First-principles data

monoclinic LaMg2Cu2 (space group No. 12) / r2SCAN / bulk modulus: 56 GPa
cubic cobalt indate (space group No. 227) / r2SCAN+U / m_e*: 0.27 m0